Computed values

With PBEsol + dilute-defect thermodynamics, we obtain for a native Lu interstitial (Lu_{i}) in lutetium monosilicide [Cmcm] (remark: not checked against measurements) an effective formation energy at low temperature (stoichiometric crystal) of 6.47 eV.
With RPBE + dilute-defect thermodynamics, we obtain for interstitial Cu in Cu3Al [Pmmn] (with the a axis shorter than b) (remark: not checked against measurements; a host atom left its site as it relaxed) an effective formation energy at low temperature (stoichiometric crystal) of 3.00 eV.